First-principles data

* HCl [P6₃/m, #176]: r²SCAN+rVV10 electric field gradient Vzz at the Cl site 29.66 10²¹ V/m², chlorine quadrupole asymmetry parameter 0.12, ³⁵Cl NQR frequency 29.37 MHz, CQ(³⁵Cl) 58.60 MHz
* GaTeCl [Pnnm, #58]: r2SCAN electric field gradient Vzz at the Cl site 17.25 10²¹ V/m², chlorine quadrupole asymmetry parameter 0.01, ³⁵Cl NQR frequency 17.04 MHz, CQ(³⁵Cl) 34.08 MHz
* GaPBr₄Cl₄ [P-4m2, #115]: r²SCAN+D4 electric field gradient Vzz at the Cl site 32.47 10²¹ V/m², chlorine quadrupole asymmetry parameter 0.02, ³⁵Cl NQR frequency 32.07 MHz, CQ(³⁵Cl) 64.14 MHz